Computed values

orthorhombic bismuth manganite (BiMnO3) in Pnma, No. 62, (0 0 1) surface plane, 10.8 Å thick film by DFT-r2SCAN => surface energy per unit area 0.77 J/m2